| Formula | Symmetry | Theory | Average Bader charge of Ni [e] | Average Bader charge of Pd [e] | Average Bader charge of Pt [e] |
|---|---|---|---|---|---|
| Ni4PdPt | Pmmm | r2SCAN | 0.22 | -0.32 | -0.55 |